DFT results

When SrZn2Ge2 (C2/m) is calculated with DFT (r2SCAN), the unscreened free-electron (Drude) plasma energy is 1.74 eV, the lowest plasmon energy ħω_pl is 13.84 eV, the solar absorptance of an opaque sample is 45 %, the daylight transmittance of a 10 nm film is 18 %, the width of the photon-energy range with hyperbolic dispersion is 0.00 eV and the average interband ε₂ between 800 and 2500 nm is 26.
We ran DFT (r2SCAN) on Sc₃AlC₄ (Immm) and found that its unscreened free-electron (Drude) plasma energy is 3.29 eV, its lowest bare plasma energy over all polarisations is 3.05 eV, its lowest plasmon energy ħω_pl is 9.25 eV, its solar absorptance of an opaque sample is 54 %, its daylight transmittance of a 10 nm film is 40 % and its width of the photon-energy range with hyperbolic dispersion is 0.00 eV.
We ran DFT (r2SCAN) on CoCrN₂ (R3m) and found that its unscreened free-electron (Drude) plasma energy is 3.04 eV, its lowest bare plasma energy over all polarisations is 2.11 eV, its lowest plasmon energy ħω_pl is 10.36 eV, its solar absorptance of an opaque sample is 48 %, its daylight transmittance of a 10 nm film is 27 % and its width of the photon-energy range with hyperbolic dispersion is 0.00 eV.
We ran DFT (r2SCAN) on Y₆BiAs₃S₂ (C2/m) and found that its unscreened free-electron (Drude) plasma energy is 3.91 eV, its lowest bare plasma energy over all polarisations is 3.77 eV, its lowest plasmon energy ħω_pl is 16.43 eV, its solar absorptance of an opaque sample is 63 %, its daylight transmittance of a 10 nm film is 57 % and its width of the photon-energy range with hyperbolic dispersion is 0.00 eV.
When Sr2Ni4InSb3 (P-4m2) is calculated with DFT (r2SCAN), the unscreened free-electron (Drude) plasma energy is 4.27 eV, the lowest bare plasma energy over all polarisations is 3.65 eV, the lowest plasmon energy ħω_pl is 13.87 eV, the −Re(ε)/Im(ε) at a wavelength of 633 nm is 0.29, the solar absorptance of an opaque sample is 45 % and the daylight transmittance of a 10 nm film is 45 %.
We ran r2SCAN+rVV10 on As₂TeSe₆ (C2/m) and found that its unscreened free-electron (Drude) plasma energy is 3.73 eV, its lowest bare plasma energy over all polarisations is 3.17 eV, its lowest plasmon energy ħω_pl is 7.90 eV, its solar absorptance of an opaque sample is 57 %, its daylight transmittance of a 10 nm film is 24 % and its width of the photon-energy range with hyperbolic dispersion is 0.00 eV.
We ran DFT (r2SCAN) on YbCuGa3 (C2/m) and found that its unscreened free-electron (Drude) plasma energy is 5.04 eV, its lowest bare plasma energy over all polarisations is 4.86 eV, its lowest plasmon energy ħω_pl is 13.83 eV, its −Re(ε)/Im(ε) at a wavelength of 633 nm is 0.04, its solar absorptance of an opaque sample is 36 % and its daylight transmittance of a 10 nm film is 22 %.
When ZrTiAs2 (P63mc) is calculated with DFT (r2SCAN), the unscreened free-electron (Drude) plasma energy is 2.62 eV, the lowest bare plasma energy over all polarisations is 2.04 eV, the lowest plasmon energy ħω_pl is 19.15 eV, the −Re(ε)/Im(ε) at a wavelength of 633 nm is 0.05, the solar absorptance of an opaque sample is 47 % and the daylight transmittance of a 10 nm film is 32 %.